{"compound": "CuHg2AlTe4", "space_group": "Pmn21", "system": "Mg on Cu's site, in the growth that favours it most", "method": "r2SCAN+rVV10 with HSE06 band edges", "defect formation energy ΔH_D,q (q = +1, E_F = E_V) [eV]": -0.20, "defect formation energy ΔH_D,q (q = 0, E_F = E_V) [eV]": 0.80, "defect formation energy ΔH_D,q (q = -1, E_F = E_V) [eV]": 1.82}
{"compound": "Sn7GeO16", "space_group": "Immm", "system": "O vacancy, site 8l at 0 0.19 0.38, in the growth that favours it most", "method": "r2SCAN with HSE06 band edges", "defect formation energy ΔH_D,q (q = +2, E_F = E_V) [eV]": -3.10}